* ZrAuSn2 (space group P4/mmm): r²SCAN average Bader volume per Zr atom 15.8 Å^3, average Bader volume per Au atom 23.9 Å^3, average Bader volume per Sn atom 22.6 Å^3
* orthorhombic intermetallic SrRh (space group Cmcm, no. 63): r²SCAN average Bader volume per Sr atom 21.8 Å^3, average Bader volume per Rh atom 33.4 Å^3
* rhombohedral La8As3TeSe4 (space group R-3m, no. 166): r²SCAN+rVV10 average Bader volume per La atom 23.5 Å^3, average Bader volume per As atom 35.2 Å^3, average Bader volume per Te atom 39.9 Å^3, average Bader volume per Se atom 34.0 Å^3
* monoclinic rubidium lead protactinium sulfide Rb2Pb2PaS6 (space group C2/m, no. 12): r²SCAN+rVV10 average Bader volume per Rb atom 28.7 Å^3, average Bader volume per Pb atom 23.5 Å^3, average Bader volume per Pa atom 18.8 Å^3, average Bader volume per S atom 33.0 Å^3
* tetragonal intermetallic Y2AuAl2 (space group P4/mbm, no. 127): r²SCAN average Bader volume per Y atom 17.4 Å^3, average Bader volume per Au atom 36.4 Å^3, average Bader volume per Al atom 19.5 Å^3
* VMoSe2S2 (space group P-6m2): r²SCAN+rVV10 average Bader volume per V atom 9.1 Å^3, average Bader volume per Mo atom 13.5 Å^3, average Bader volume per Se atom 23.3 Å^3, average Bader volume per S atom 22.9 Å^3
* tetragonal intermetallic Hf2Ni3Au (space group P4mm, no. 99): r²SCAN average Bader volume per Hf atom 12.9 Å^3, average Bader volume per Ni atom 14.6 Å^3, average Bader volume per Au atom 20.7 Å^3
* K4BaU3O12 (space group Im-3m): r²SCAN average Bader volume per K atom 19.9 Å^3, average Bader volume per Ba atom 22.5 Å^3, average Bader volume per U atom 14.5 Å^3, average Bader volume per O atom 16.5 Å^3
* monoclinic intermetallic Sr8Au2Sn (space group C2/m, no. 12): r²SCAN average Bader volume per Sr atom 28.9 Å^3, average Bader volume per Au atom 61.1 Å^3, average Bader volume per Sn atom 75.7 Å^3
* monoclinic beryllium indium iodide BeIn2I4 (space group P21, no. 4): r²SCAN+rVV10 average Bader volume per Be atom 2.6 Å^3, average Bader volume per In atom 31.7 Å^3, average Bader volume per I atom 46.7 Å^3
* triclinic C20H20Cl2MnN4O2 (space group P-1, no. 2): r²SCAN+rVV10 average Bader volume per N atom 14.1 Å^3, average Bader volume per H atom 5.3 Å^3, average Bader volume per Mn atom 10.5 Å^3, average Bader volume per C atom 9.9 Å^3, average Bader volume per O atom 17.9 Å^3, average Bader volume per Cl atom 33.6 Å^3
* rhombohedral yttrium scandium bismuth telluride YScBiTe (space group R3m, no. 160): r²SCAN+rVV10 average Bader volume per Y atom 19.1 Å^3, average Bader volume per Sc atom 12.5 Å^3, average Bader volume per Bi atom 41.1 Å^3, average Bader volume per Te atom 40.5 Å^3
* monoclinic intermetallic Co2Ni2Pt3 (space group C2/m, no. 12): r²SCAN average Bader volume per Co atom 10.3 Å^3, average Bader volume per Ni atom 10.3 Å^3, average Bader volume per Pt atom 16.3 Å^3
* orthorhombic yttrium zirconium phosphide Y3ZrP4 (space group Cmmm, no. 65): r²SCAN average Bader volume per Y atom 14.7 Å^3, average Bader volume per Zr atom 14.3 Å^3, average Bader volume per P atom 28.5 Å^3
* rhombohedral cesium lead fluoride Cs4PbF6 (space group R-3c, no. 167): r²SCAN average Bader volume per Cs atom 35.9 Å^3, average Bader volume per Pb atom 20.1 Å^3, average Bader volume per F atom 17.7 Å^3
* orthorhombic intermetallic Sc8InGa2 (space group Immm, no. 71): r²SCAN average Bader volume per Sc atom 16.1 Å^3, average Bader volume per In atom 41.2 Å^3, average Bader volume per Ga atom 36.9 Å^3